Calculated properties

formula, symmetry, system, functional, remark, result
In3Al2AsSb4, C2, "(100) surface, 14.9 Å film", HSE06, -, surface energy 0.7 J/m²
Ga5Al3P5As3, P1, "neutral vacancy on the gallium sublattice (site 2 of 5), cell size N_atoms = 32", PBEsol, "doubtful: the moment doesn't fit the electron count, so bands are partly filled on this k-mesh", net spin moment of the cell 0.556 μB; largest spin moment on one atom 0.100 μB